Computed values

Formula	Space group	Method	Remark	Mixing energy relative to WMoIrCo5 and WMoIrCu5 in the Amm2 structure [meV atom⁻¹]
WMoIrCo4Cu	Pm	vdW-DF-cx	doubtful: it includes the strain energy of another functional's geometry	18.58